crystal & space group & system & functional & result \\
\hline
(010)-oriented Ag$_2$BaS$_4$Sn surface & I222 & - & r2SCAN+rVV10 & ionization potential (IP) 5.56 eV \\
NiO$_4$Te & P2$_1$/c & start: r²SCAN & G0W0@r2SCAN & E$_g$ (G0W0/r2SCAN) 2.23 eV; minimum spin-conserving direct band gap (r2SCAN+G0W0) 2.23 eV; CBM exchange splitting ΔE$_{ex}$ (G₀W₀/r²SCAN) 0.00 eV; valence band edge spin splitting (G0W0 on r2SCAN) 0.00 eV \\
BeP$_2$Ti$_3$ & Pnma & - & r2SCAN & shear modulus 115 GPa; Young's modulus 280 GPa \\
(102)-oriented GeO$_8$Ti$_3$ surface & P2/m & against: GaAs & band alignment (HSE06, as a correction to r2SCAN) & E$_{CBM}$ − E$_{CBM}$(GaAs) at the HSE06 level -1.19 eV; HSE06 hole injection barrier from GaAs 3.03 eV; minimum carrier injection barrier from GaAs at the lowest-energy surface in HSE06 -1.19 eV \\
CrO$_3$Tm & Pnma & - & r2SCAN+U & shear modulus 110 GPa; Young's modulus 282 GPa \\
LaYNi10 & Pmmm & - & r2SCAN & average energy of a set of vacancies 1.26 eV \\
MnO$_3$Zn & R-3 & - & HSE06 & calculated energy gap 3.45 eV \\
HfN$_2$Ti & R-3m & dilute Au impurity & r2SCAN & Au solution enthalpy 4.41 eV; gold solution energy E$_{sol}$ at saturation 4.43 eV; Au impurity relaxation volume Ω$_{rel}$ 3.2 Å^3 \\